the reaction Al(C2H5)3* → Al(C2H5)2* + C2H5* on Al/Rh-terminated RhAl(110) precovered with 5.9 Cl per nm², 1.01 nm² cell by RPBE//rev-vdW-DF2 (remark: the saddle has no imaginary mode on a rigid slab; the layer rearranges into a higher form than its reference, and a lower one may exist; any barrier to entering the layer is left out) → transition-state energy relative to the gas-phase reactant 0.97 eV
hydroxylated α-Al2O3(1-102), with 4.1 terminal OH and 4.1 bridging OH per nm², surface O atom (bonded to 3 Al, and to Hf of the adsorbate; 1.2 Å below the adsorbate-free surface's top heavy atom) beside intact adsorbed HfCl4, coverage 0.82 per nm² by r2SCAN+rVV10 (remark: a bond of the surface opens) → minimum O–Al bond length 1.89 angstrom, distance from O to its farthest bonded Al neighbor 2.05 angstrom, interatomic distance of the O-Hf bond (substrate to adsorbate) 2.19 angstrom
gas-phase protolysis PtH(CH3)2Cp + H2 → PtH2(CH3)Cp + CH4 by PBE0-D3(BJ)//ωB97X-D3(BJ) (remark: the same calculation in ωB97M-V missed its lab check on activation energies; part of the path wasn't followed, so the barrier may be higher) → ΔH‡(298 K) relative to separated reactants on the singlet surface 172.6 kJ/mol
an adlayer of CN on Al/Cu-terminated θ-CuAl2(101), 1.41 nm² cell by optB88-vdW//rev-vdW-DF2 (remark: not checked against measurements; the surface itself rearranges; at best metastable in rev-vdW-DF2) → mean formation energy per adsorbate at 5.7 per nm², referenced to CH$_{4}$(g), NH$_{3}$(g) and H$_{2}$(g) 2.12 eV
H-covered Si$_{0.5}$Ge$_{0.5}$(100) surface (2×1, 1 H on each dimer atom), etch step (*Si)Ge(OH)3 + H2O(g) + H2O(g) → *SiH + Ge(OH)4(g) + H2O(g) (H2O breaking the last Ge-Si back bond, with a second H2O as the proton's relay; once the site has reacted with 2 H2O), at the Ge that starts bonded to O at 1.78, O at 1.79, O at 1.80 and Si at 2.40 Å, whose 2.40 Å bond breaks, 1.22 nm² cell by HSE06-D3(BJ)//r2SCAN+rVV10 with a CCSD(T) cluster correction (remark: not checked against measurements; one random arrangement of the alloy) → E$_{coads}$ (both molecules before reaction, negative when bound) -0.85 eV
hexagonal vanadium aluminum carbide (P6$_{3}$/mmc), MAX-phase structure, in tension along [2-1-10], other stresses relaxed by r²SCAN (remark: run without spin, though a magnetic state lies lower at the highest stress) → [0001] lateral strain at a longitudinal tensile strain of 1% -0.3 %, [0001] lateral strain at a longitudinal tensile strain of 2.5% -0.6 %, [0001] lateral strain at a longitudinal tensile strain of 5% -1.3 %, [0001] lateral strain at a longitudinal tensile strain of 7.5% -1.9 %, [0001] lateral strain at a longitudinal tensile strain of 10% -2.6 %, [0001] lateral strain at a longitudinal tensile strain of 12.5% -3.4 %
pristine Ta-terminated θ-TaN (0001) surface, ordered monolayer of the amine C8H19N (R-NH2 → RNH2*, R = octyl), 4.48 molecules per nm², 1 per cell by rev-vdW-DF2 → tail gauche bond count 0 per cell, average number of molecule–surface bonds 1 per molecule, bond distance between the adsorbate N and the surface Ta 2.33 angstrom
bare Pt(111) slab, C atom (in C2H6Ga; bonded to 3 H and Ga; one of 2 alike) of the adsorbed product of the step GaMe3 → GaMe2* + Me*, coverage 0.94 per nm² by PBEsol ΔSCF on r2SCAN+rVV10 geometries (remark: not checked against measurements; the program warned about the relaxation's electronic state; the product may have lower forms) → C 1s CLS (ref.: C bonded to 3 H and Ga in GaMe3 gas, WF of adsorbate-free surface added) -1.22 eV